cubic BiGaZn [F4̄3m, #216] / PBEsol / formation energy from the elements: 0.10 eV atom⁻¹
VCr2Pt8 [Immm] / r2SCAN / formation energy from the elements: -0.33 eV atom⁻¹